Computed values

Crystal & System & Theory & Remark & Result \\
\hline
a-TiO2 with an OH site density of 4.1 sites/nm² & tetrakis(dimethylamido)titanium adsorbed, slab cell with a surface area of 1.46 nm² & r²SCAN+rVV10 & one patch of a glass that a learned potential made & minimum N(molecule)–Ti(surface) distance 2.21 Å; minimum Ti(molecule)–O(surface) distance 2.16 Å; percentage elongation of the most stretched Ti-N bond of the adsorbate 10 %; Bader charge of the adsorbate 0.29 e \\
bare TiSi2(001) in the C54 phase & (dimethylamino)trimethylsilane adsorbed, slab cell with a surface area of 1.57 nm² & r²SCAN+rVV10 & includes a rearrangement of the surface; the slab has a lower form & minimum N(molecule)–Ti(surface) distance 2.43 Å; percentage elongation of the most stretched Si-N bond of the adsorbate 5 %; Bader charge of the adsorbate -0.08 e \\